NiO, thin film exposing the (001) face, ~10 Å thick, outermost Ni replaced by Cu by PBEsol → magnetization M 0.26 Bohr magnetons per atom
CrFe₄B₂Si in I4/mcm, No. 140 by LDA → magnetization M 0.44 Bohr magnetons per atom